First-principles data

B3LYP-D4/C-PCM gives the intermediate in the aqueous cleavage of the Zn-Se bond of Zn(OH)(H2O)2-SeH (a cluster model of ZnSe) by HCl (3 further explicit waters, etchant at 1 mol/L, its parts already together, a path on which the metal first binds the new group; at this point: with the bond whole and a new group other than water on the metal) a zinc–selenium separation along the bond to the leaving group of 2.416 angstrom, a length of the new Zn-Cl bond of 2.290 angstrom and an angle subtended at the central atom by the added group and the leaving group of 128 deg.

B3LYP-D4/C-PCM predicts that the intermediate in the aqueous oxidation of Zn(OH)(H<sub>2</sub>O)<sub>2</sub>-SeH (a cluster model of ZnSe) by H<sub>2</sub>O<sub>2</sub> at the Zn-Se bond (3 further explicit waters, etchant at 1 mol/L, multistep oxidation; at this point: with the bond whole and a new group other than water on the metal) has a zinc–selenium separation along the bond to the leaving group of 2.400 angstrom.